| crystal | symmetry | method | remark | theoretical absorption onset energy minus bandgap [eV] | direct absorption edge (α = 10 μm⁻¹) [eV] | coefficient of direct absorption for 589 nm light [per μm] | ideal solar conversion efficiency of a 0.5 micron thick PV cell without phonon-assisted absorption [%] |
|---|---|---|---|---|---|---|---|
| Li2Ni2PtO6 (lithium nickel platinum oxide) | C2/m, no. 12 | r2SCAN+U shifted to the HSE06 gap | - | 0.14 | 2.88 | 4.2 | 20.8 |
| Ba2ZrW2N6 (barium zirconium tungsten nitride) | R-3m, no. 166 | r2SCAN shifted to the HSE06 gap | - | 0.74 | 3.29 | 0.00 | 9.4 |
| C12H30I4N2 | C2/m, no. 12 | r2SCAN+rVV10 shifted to the HSE06 gap | - | 0.00 | 2.81 | 0.00 | 6.1 |
| BaAg2S2 | I4/mmm | r2SCAN shifted to the HSE06 gap | - | 0.15 | 2.82 | 1.7 | 19.4 |
| PuOCl4 | I4/m, no. 87 | r2SCAN+rVV10 shifted to the HSE06 gap | - | 0.07 | 2.19 | 1.1 | 25.1 |
| CsCuCo2Cl8 (cesium copper cobalt chloride) | R-3, no. 148 | r2SCAN+U+rVV10 shifted to the HSE06 gap | - | 0.23 | 1.14 | 13 | 23.7 |
| CsSnPS4 | Pnma, no. 62 | r2SCAN+rVV10 shifted to the HSE06 gap | - | 0.05 | 3.39 | 0.00 | 10.2 |
| Ca2NAt | P6_3/mmc, no. 194 | r2SCAN shifted to the HSE06 gap | - | 0.15 | 3.32 | 0.00 | 8.6 |
| RbNaCo2Cl8 | P1 | r2SCAN+U+rVV10 shifted to the HSE06 gap | - | 0.01 | 2.88 | 0.00 | 11.5 |
| BiCd3GaO6 | R3m | r2SCAN shifted to the HSE06 gap | - | 1.27 | 3.05 | 0.00 | 5.3 |
| Ba2AgCuS2F2 | P-4m2, no. 115 | r2SCAN shifted to the HSE06 gap | - | 0.05 | 3.82 | 0.00 | 7.3 |
| BaPdRhO6 | P312 | r2SCAN shifted to the HSE06 gap | - | 0.22 | 1.53 | 28 | 25.3 |
| ordered Rb0.5K0.5ZnP | P-3m1, no. 164 | r2SCAN+rVV10 shifted to the HSE06 gap | - | 0.06 | 2.60 | 2.2 | 26.2 |
| Cs4LaPm3Se8 (cesium lanthanum promethium selenide) | R-3m, no. 166 | r2SCAN+rVV10 shifted to the HSE06 gap | 4f levels left out | 0.42 | 3.24 | 0.00 | 3.6 |
| Bi2CuPaS6 | R3 | r2SCAN shifted to the HSE06 gap+SOC | - | 0.04 | 1.99 | 14 | 26.1 |
| Bi2Sn2S5 | P-3m1 | r2SCAN shifted to the HSE06 gap+SOC | - | 0.19 | 1.06 | 33 | 6.2 |